First-principles data

We ran AM05 on Bi1 Pd12 Zn3 (P4/mmm) and found that its mean density of states in a window of roughly ±0.4 eV centred on E_F is 0.772 states/eV per atom.

When S substituting for P in Ni8In2P (P4/mmm) (1 in 4) is calculated with PBEsol, the mean density of states in a window of roughly ±0.4 eV centred on E_F is 0.802 states/eV per atom.

When a neutral Sn vacancy in Ag4Sn3Se8 (R-3m) (30-atom cell) is calculated with r2SCAN, the mean density of states in a window of roughly ±0.4 eV centred on E_F is 0.334 states/eV per atom.

When ordered Hf0.5Ti0.5Te3 (P1) is calculated with HSE12s, the mean density of states in a window of roughly ±0.4 eV centred on E_F is 0.270 states/eV per atom.

When Ca_{Ni} in La1 Ni1 O3 (R-3c) (1 in 8) is calculated with PBEsol, the mean density of states in a window of roughly ±0.4 eV centred on E_F is 0.359 states/eV per atom, the net spin magnetization integrated over the cell is 0.000 μ_B and the largest local magnetic moment (spin contribution) is 0.000 μ_B.

We ran HSE06 on Al_{Si} in Mo3 Si2 V3 (R32) (1 in 8) and found that its mean density of states in a window of roughly ±0.4 eV centred on E_F is 0.329 states/eV per atom.

We ran SOGGA11 on V_{Ga} (q = 0) in Al1 Co1 Ga4 (I4/mcm) (24-atom cell) and found that its mean density of states in a window of roughly ±0.4 eV centred on E_F is 0.391 states/eV per atom.

We ran r2SCAN on Ir_{Pt} in La1 Pd1 Pt2 Si2 (C2/m) (1 in 8) and found that its mean density of states in a window of roughly ±0.4 eV centred on E_F is 0.355 states/eV per atom.

We ran HISS on Te_{Cl} in a sheet of Cl4 O1 Ru1 Tl1 (1 in 16) and found that its mean density of states in a window of roughly ±0.4 eV centred on E_F is 0.206 states/eV per atom.

When C_{P} in Ba5 Bi2 P1 (P-1) (1 in 4) is calculated with r2SCAN+rVV10+SOC, the mean density of states in a window of roughly ±0.4 eV centred on E_F is 0.542 states/eV per atom.

When Si_{Ge} (5-fold site) in Ca2 Ge3 Ir4 Zn1 (C222) (1 in 9) is calculated with r2SCAN+D3(BJ)-ATM, the mean density of states in a window of roughly ±0.4 eV centred on E_F is 0.349 states/eV per atom.

We ran PBEsol on Co4 Fe6 Ni1 Pt1 (P4mm) and found that its mean density of states in a window of roughly ±0.4 eV centred on E_F is 0.932 states/eV per atom, its DOS spin polarization near E_F is -63.41 % and its largest local magnetic moment (spin contribution) is 2.865 μ_B.

We ran TM on V_{Au} (q = 0) in Au1 Bi1 Pd1 Pt1 (F-43m) (32-atom cell) and found that its mean density of states in a window of roughly ±0.4 eV centred on E_F is 0.423 states/eV per atom.

We ran PBEsol on V_{Co} (q = 0) (site 3 of 4) in Co8 Ga1 Mn4 Si3 (R-3m) (48-atom cell) and found that its mean density of states in a window of roughly ±0.4 eV centred on E_F is 0.451 states/eV per atom, its DOS spin polarization near E_F is 69.46 %, its net spin magnetization integrated over the cell is 54 μ_B and its largest local magnetic moment (spin contribution) is 2.919 μ_B.

When a neutral H interstitial in HfTa3C2 (P63/mmc) (48-atom cell) is calculated with PBEsol, the mean density of states in a window of roughly ±0.4 eV centred on E_F is 0.550 states/eV per atom.

We ran HSE06 on Au_{Co} in Co1 Ta2 (I4/mcm) (1 in 8) and found that its mean density of states in a window of roughly ±0.4 eV centred on E_F is 0.631 states/eV per atom.